* HF/AcOH-induced Si–O scission in Si(OSiH3)2(OH)-OSiH3 (a cluster mimicking SiO2) in aqueous medium, 3 further explicit waters, etchant at 1 mol/L, its parts already together, associative path: r2SCAN-D4/SMD//B3LYP-D4 (remark: this method missed its lab check) largest free energy barrier at 25 °C measured from the reactants or any preceding minimum 42.5 kJ/mol, log10 of the per-bond transition state theory rate in s⁻¹ at 25 °C with 1 M preformed etchant complex 5.4
* Ga–O hydrolysis (cluster: Ga(OH)2(H2O)-OGa(OH)2(H2O), model for: Ga2O3, reagent and solvent: water), 3 further explicit waters, in pure water, hydrolysis: r2SCAN-D4/SMD//B3LYP-D4 (remark: this method missed its lab check; the metal has fewer neighbors than in many solids, so may react far more easily than its film; the metal may hold too few waters; ωB97M-V's barriers on metals are below measured ones; forms with a further bridge, which can be much lower, were left out) largest free energy barrier at 25 °C measured from the reactants or any preceding minimum 31.0 kJ/mol, base-10 logarithm of the per-bond Eyring rate (s⁻¹) in neat water at 25 °C 7.4
* HF2⁻ attack on a GeH(GeH3)2-SiH3 cluster representing SiGe with Ge–Si bond rupture in aqueous medium, 3 further explicit waters, etchant at 1 mol/L, an alternative to the lowest path found, direct path with no adduct: ωB97M-V/C-PCM//B3LYP-D4 (remark: this method missed its lab check; ωB97M-V's barriers for Ge and SiGe are far above those from measured etch rates) largest free energy barrier at 25 °C measured from the reactants or any preceding minimum 196.1 kJ/mol
* aqueous cleavage of the Si-O bond of Si(OPO(OH)2)(OSiH3)2-OSiH3 (a cluster model of SiO2) by HF, 3 further explicit waters, etchant at 1 mol/L, associative path: PBE0-D3(BJ)/SMD//B3LYP-D4 (remark: this method missed its lab check) largest free energy barrier at 25 °C measured from the reactants or any preceding minimum 42.6 kJ/mol, common logarithm of the transition-state theory (TST) rate per bond per second in 1 molar etchant at 25 °C 5.3